Computed values

r2SCAN+rVV10 predicts that a shorted capacitor with a tetragonal BaTiO₃ (001) ferroelectric layer (P4mm) on SrRuO₃(001) and under SrVO₃(001), each electrode SrO-terminated at the film (17 cation planes thick, ending in TiO2, cubic perovskite SrRuO3 and cubic perovskite SrVO3 strained to fit the film, abrupt single-domain model, polarized away from the top interface, reached by spontaneous reversal from the opposite polarity) (remark: not checked against measurements; sensitive to spin; a band edge is near the Fermi level in r2SCAN+rVV10, so carriers may spill into the film) has an electric flux density at the center of the film of 29.9 μC/cm².